Formula; Symmetry; Theory; Shear modulus [GPa]; Young's modulus [GPa]
Cu2GaO4; R-3m; r2SCAN; 30; 86
ordered Na0.5Li2.5P; P4/mmm; r2SCAN+rVV10; 38; 88
MgMnPd; P4/nmm; r2SCAN; 39; 101
Th2SiH2S; P-3m1; r2SCAN; 66; 163
CmTiMoO6; Pna21; r2SCAN+U; 83; 214
SiSe2; I-42d; r2SCAN+rVV10; 18; 45
YTa2NbO6; Ama2; r2SCAN; 115; 284
SrMo5O8; P21/c; r2SCAN; 96; 245
MgNi3O7; P-1; r2SCAN; 55; 137
NaDy2TaO6; R3; r2SCAN+rVV10; 66; 172
Tl2GeS4; P21/c; r2SCAN+rVV10; 7; 18
LiNi4O5; C2/m; r2SCAN; 96; 246
CsZn2SiAs3; P42/mmc; r2SCAN; 24; 63
Cd2AsI; P3m1; r2SCAN+rVV10; 9; 23
BiAl2S4; P4/nnc; r2SCAN+rVV10; 23; 55
Zr2B2N; R-3m; PBEsol; 202; 480
Hf3Ru3SiAs2; P-62m; r2SCAN; 94; 246
InRhS3; I41/amd; r2SCAN; 32; 84
MgIn2Te4; I-4; r2SCAN+rVV10; 14; 37
MnCo4; I4/mmm; r2SCAN; 107; 267
Ge3O3N2; Pbam; r2SCAN; 95; 244
NaCa3Gd4Ti3Ta4NbO28; P1; r2SCAN; 81; 205
Pd9In7Se4; R-3m; r2SCAN+rVV10; 35; 95
Bi2Ga4O9; Pbam; r2SCAN; 57; 145